compound	system	theory	maximum bond angle θ(O-Mo-O) [°]
gaseous MoO2Cl(OMe)⁻	doublet, anion of: chloro(methoxo)dioxomolybdenum	ωB97X-D3(BJ)	117